orthorhombic MoTi$_3$Si$_4$ (Pmm2) / r2SCAN / near-Fermi-level density of states (DOS, window half-width ≈ 0.2 eV) 0.447 states/eV per atom
orthorhombic Cd$_2$Zn$_3$S$_2$Se$_3$ (Imm2), +1.5% biaxial strain in the (001) plane / r2SCAN / frequency of the lowest Γ-point optical mode (negative values denote imaginary frequencies) 36.43 1/cm / orientationally averaged electronic relative permittivity ε$_r$,∞ 6.133 / orientationally averaged refractive index in the long-wavelength limit 2.476
monoclinic LaAgSe$_2$ (P2/m) / TASK / orientationally averaged effective hole mass (harmonic average) 0.712 m₀
ilmenite cadmium metastannate (R$\bar{3}$), -2.4% biaxial strain in the (10-10) plane / TM / calculated bandgap 1.34 eV [experiment: unstrained CdSnO3 (ilmenite, R-3): band gap 3.07 eV]